Simulation summary

Compound; Symmetry; System; Theory; Result
Hf4ZrN4; I4/m; Na substituting for Hf, 1 in 16; r²SCAN; "a-axis length 7.211 angstrom; unit-cell edge length c 4.502 angstrom; average distance from the impurity site to the 5 nearest atoms 2.333 angstrom; per-atom volume change ΔV/V0 0.190 %"
TiWRu3Co3; P4mm; Zr substitutional on Ti, sublattice concentration 1/4; r²SCAN; "a-axis length 3.714 angstrom; unit-cell edge length c 7.449 angstrom; average distance from the impurity site to the 12 nearest atoms 2.723 angstrom; per-atom volume change ΔV/V0 1.296 %"
Ag2Cu3In; P3m1; Ni substitutional on Ag (site 3 of 4), sublattice concentration 1/16; GGA-PBEsol; "a-axis length 2.849 angstrom; unit-cell edge length c 25.74 angstrom; average distance from the impurity site to the 12 nearest atoms 2.746 angstrom; per-atom volume change ΔV/V0 -0.750 %"
ScPd2Zn3; P6/mmm; Pt substitutional on Pd, dopant: Pt, 16.7%; r²SCAN; "a-axis length 5.078 angstrom; unit-cell edge length c 4.301 angstrom; average distance from the impurity site to the 12 nearest atoms 2.766 angstrom; per-atom volume change ΔV/V0 0.075 %"
ZrTi2N3; P-3m1; Mn substitutional on Ti (site 1 of 2), dopant: Mn, 8.33%; GGA-PBEsol; "a-axis length 3.062 angstrom; unit-cell edge length c 14.99 angstrom; average distance from the impurity site to the 6 nearest atoms 2.146 angstrom; per-atom volume change ΔV/V0 0.149 %"
D03 Fe3Ga; Fm-3m; Ni substitutional on Ga, sublattice concentration 1/8; r²SCAN; "a-axis length 5.791 angstrom; average distance from the impurity site to the 8 nearest atoms 2.438 angstrom; per-atom volume change ΔV/V0 -0.187 %"
HfTaTi2Se8; Cm; -; r2SCAN+D3(BJ); "a-axis length 13.78 angstrom; b 3.580 angstrom; unit-cell edge length c 12.41 angstrom; ρ 6.607 g/cc; mean nearest-neighbour distance 2.563 angstrom; lattice parameter β (conventional cell) 116.8 degrees"
Sr2PtCu3Ge4; C222; Bi substitutional on Ge (site 3 of 3), sublattice concentration 1/12; r²SCAN; "a-axis length 6.176 angstrom; b 6.172 angstrom; unit-cell edge length c 10.14 angstrom; average distance from the impurity site to the 5 nearest atoms 2.796 angstrom; per-atom volume change ΔV/V0 2.783 %"
MgAg2TiS4; I-4; -; r²SCAN; "a-axis length 5.741 angstrom; unit-cell edge length c 10.99 angstrom; ρ 3.815 g/cc; mean nearest-neighbour distance 2.368 angstrom; average nearest-neighbor distance around Ag (CN = 4) 2.552 angstrom"
W2SSe2Te; P3m1; As substitutional on Se (site 2 of 2), sublattice concentration 1/8; r2SCAN+D3(BJ); "a-axis length 3.331 angstrom; unit-cell edge length c 13.01 angstrom; average distance from the impurity site to the 3 nearest atoms 2.557 angstrom; per-atom volume change ΔV/V0 -0.693 %"
WCo2Al; P4/mmm; -; r²SCAN; "a-axis length 2.705 angstrom; unit-cell edge length c 6.560 angstrom"
Zn2HfO4; Pbam; -; r²SCAN; "a-axis length 5.223 angstrom; b 9.617 angstrom; unit-cell edge length c 3.247 angstrom"
In2AlP3; C222; -; HSE; "a-axis length 5.761 angstrom; b 17.24 angstrom; unit-cell edge length c 5.749 angstrom"
Sc2NiAl8; P4/mmm; Ti substituting for Sc, 1 in 8; r²SCAN; "a-axis length 4.099 angstrom; unit-cell edge length c 10.66 angstrom; average distance from the impurity site to the 12 nearest atoms 2.845 angstrom; per-atom volume change ΔV/V0 -0.892 %"
Pa3P4; I-43d; Cl substitutional on P, sublattice concentration 1/16; r²SCAN; "a-axis length 8.299 angstrom; average distance from the impurity site to the 9 nearest atoms 3.013 angstrom; per-atom volume change ΔV/V0 0.247 %"
orthorhombic MgGeN2; Pna21; Se substitutional on Mg, sublattice concentration 1/8; HSE; "a-axis length 5.517 angstrom; b 6.680 angstrom; unit-cell edge length c 5.196 angstrom; per-atom volume change ΔV/V0 2.306 %"
Mo5Cr4; I4/mmm; W substitutional on Mo (14-fold site), dopant: W, 10%; r²SCAN; "a-axis length 9.068 angstrom; unit-cell edge length c 3.041 angstrom; average distance from the impurity site to the 14 nearest atoms 2.812 angstrom; per-atom volume change ΔV/V0 0.085 %"
Co2NiCu3Al6; P1; -; GGA-PBEsol; "a-axis length 5.003 angstrom; b 5.003 angstrom; unit-cell edge length c 6.486 angstrom"
thoreaulite (Ta2SnO6); -; Nb substitutional on Ta, sublattice concentration 1/8; HSE; "a-axis length 17.28 angstrom; b 4.862 angstrom; unit-cell edge length c 5.563 angstrom; average distance from the impurity site to the 6 nearest atoms 2.007 angstrom; per-atom volume change ΔV/V0 -0.096 %"
ScGeSbTe4; Cm; Sn substitutional on Ge (site 1 of 2), dopant: Sn, 12.5%; HSE; "a-axis length 13.78 angstrom; b 5.980 angstrom; unit-cell edge length c 12.08 angstrom; average distance from the impurity site to the 6 nearest atoms 3.136 angstrom; per-atom volume change ΔV/V0 0.861 %"
TiSnTaSe6; P3m1; As substitutional on Se (site 6 of 6), sublattice concentration 1/24; r2SCAN+D3(BJ); "a-axis length 3.628 angstrom; unit-cell edge length c 18.44 angstrom; average distance from the impurity site to the 3 nearest atoms 2.564 angstrom; per-atom volume change ΔV/V0 -0.135 %"
MoGe11N16; P2/m; -; r²SCAN; "a-axis length 5.836 angstrom; b 5.854 angstrom; unit-cell edge length c 8.283 angstrom"
FrLiWO4; I-4; Cd substituting for Li, 1 in 4; r²SCAN; "a-axis length 6.052 angstrom; unit-cell edge length c 8.534 angstrom; average distance from the impurity site to the 4 nearest atoms 2.337 angstrom; per-atom volume change ΔV/V0 4.299 %"
Ta3Mo2; P4/mmm; -; r²SCAN; "a-axis length 3.225 angstrom; unit-cell edge length c 16.26 angstrom"
HfZr3TiN5; I4mm; F substitutional on N (next to 4 Hf and 2 Zr), sublattice concentration 1/25; r²SCAN; "a-axis length 3.206 angstrom; unit-cell edge length c 22.62 angstrom; average distance from the impurity site to the 6 nearest atoms 2.457 angstrom; per-atom volume change ΔV/V0 0.819 %"
Ga8PAs6Sb; Cm; Ge substituting for As (site 4 of 6), 16.7% Ge; r²SCAN; "a-axis length 26.61 angstrom; b 3.975 angstrom; unit-cell edge length c 7.041 angstrom; average distance from the impurity site to the 4 nearest atoms 2.458 angstrom; per-atom volume change ΔV/V0 0.120 %"
H3Sn2PCO3Cl2; P-1; N substitutional on C, sublattice concentration 1/4; r2SCAN+rVV10; "a-axis length 4.730 angstrom; b 6.079 angstrom; unit-cell edge length c 13.36 angstrom; average distance from the impurity site to the 3 nearest atoms 1.032 angstrom; per-atom volume change ΔV/V0 -0.538 %"
EuPt4In; F-43m; -; GGA-PBEsol; a-axis length 7.579 angstrom
ZnO; R3m; -; r²SCAN; "a-axis length 3.229 angstrom; unit-cell edge length c 23.53 angstrom"
PtNiGa; P-1; -; r²SCAN; "a-axis length 3.772 angstrom; b 4.525 angstrom; unit-cell edge length c 5.262 angstrom; ρ 13.51 g/cc; mean nearest-neighbour distance 2.553 angstrom; average nearest-neighbor distance around Ni (CN = 12) 2.654 angstrom"
Ba7Bi3O2; I4/mmm; W substituting for Bi (9-fold site), 1 in 6; r²SCAN; "a-axis length 5.345 angstrom; unit-cell edge length c 29.37 angstrom; average distance from the impurity site to the 9 nearest atoms 3.484 angstrom; per-atom volume change ΔV/V0 -1.647 %"
BaRuO4F; C2/m; Co substitutional on Ru, sublattice concentration 1/4; GGA-PBEsol; "a-axis length 10.50 angstrom; b 8.215 angstrom; unit-cell edge length c 7.297 angstrom; average distance from the impurity site to the 4 nearest atoms 1.643 angstrom; per-atom volume change ΔV/V0 -1.726 %"